Calculated properties

Compound; Space group; Theory; V/N [Å^3/atom]
rhombohedral Au2 La3; R-3c; HISS; 30.7